{"formula": "RuIr₃ (111)", "sg": "Pm3̄m", "case": "d_slab = 4.4 Å", "xc": "TM", "remark": "doubtful", "electronic DOS in a window of about ±0.2 eV centered on the Fermi energy [states/eV per atom]": 1.635}
{"formula": "CdZn₇O₈", "sg": "P3m1", "case": "V(O)⁰ defect (site 5 of 8), 64-atom host supercell, chemical potentials taken from the elemental phases", "xc": "MS0", "remark": "doubtful: it includes the strain energy of another functional's geometry", "formation energy E_f [eV]": 3.9}
{"formula": "Ta₃Al₂C", "sg": "P4₁32", "case": "Hf(Ta) defect, substituted fraction x = 1/12", "xc": "DFT (r2SCAN)", "substitution energy E_sub [eV]": -0.2}
{"formula": "CuCoS₂", "sg": "P2₁/m", "xc": "MS2", "remark": "doubtful: it includes the strain energy of another functional's geometry", "formation enthalpy [eV/atom]": -0.5}
{"formula": "Ir₃Co₅", "sg": "I4/mmm", "case": "V(Co)⁰ defect (next to 6 Co and 6 Ir), 32-atom cell, Ir-rich growth conditions", "xc": "DFT (r2SCAN)", "formation energy E_f [eV]": 1.8}
{"formula": "Hf₁₅B₃C₂N₁₀", "sg": "Cm", "case": "far configuration", "xc": "DFT-PBEsol", "electronic DOS in a window of about ±0.4 eV centered on the Fermi energy [states/eV per atom]": 0.226, "pair interaction energy (negative = attractive) [eV]": 0.004}
{"formula": "CsNaCuP", "sg": "P2₁/m", "xc": "WC", "hole effective mass (harmonic mean over directions) [m0]": 1.006}
{"formula": "Zr₂NbAg (110)", "sg": "P4/mmm", "case": "d_slab = 7.2 Å", "xc": "hybrid DFT (HSE06)", "WF [eV]": 4.1}
{"formula": "HfV₂O₆", "sg": "C2/m", "case": "Al(V) defect, substituted fraction x = 1/6", "xc": "r2SCAN+rVV10", "total spin magnetic moment of the cell [Bohr magnetons]": 4, "largest local magnetic moment (spin contribution) [Bohr magnetons]": 0.763}
{"formula": "SnGeSi₁₀", "sg": "Pmm2", "case": "In(Sn) defect, substituted fraction x = 1/4", "xc": "DFT (r2SCAN)", "lattice parameter a [angstrom]": 3.913, "unit cell dimension b [angstrom]": 3.900, "cell parameter along the c axis [angstrom]": 16.83, "average distance from the dopant site to its 4 nearest neighbors [angstrom]": 2.560, "relative variation of the volume per atom [%]": -0.044}
{"formula": "Zr₅S₄", "sg": "I4/m", "xc": "DFT (r2SCAN)", "remark": "doubtful: the average over energy may be far from the value at the Fermi level itself, and can even change the other way", "electronic DOS in a window of about ±0.4 eV centered on the Fermi energy [states/eV per atom]": 0.627}
{"formula": "KLaTi2O6", "sg": "P4/mmm", "case": "neutral Ti vacancy, 40-atom cell", "xc": "DFT (r2SCAN)", "calculated largest Eg near the Fermi energy [eV]": 1.439, "calculated E_LUMO − E_HOMO [eV]": 0.000}